Calculated properties

Compound & System & Theory & Remark & E$_{ads}$ (negative if bound) [eV] \\
\hline
HCHO adsorbed on ethylbenzene-precovered Ru(0001) (1.3 PhEt/nm²) & 1.59 nm² cell, PhEt: ethylbenzene & optB88-vdW//rev-vdW-DF2 & the same calculation in rev-vdW-DF2 missed its lab check on clean surfaces & -1.38 \\
CH3CH(CH3)OH adsorbed on Ir(111) precovered with 1.9 (EtCp) per nm² & 1.61 nm² cell & r²SCAN+rVV10//rev-vdW-DF2 & the same calculation in rev-vdW-DF2 missed its lab check on clean surfaces & -0.86 \\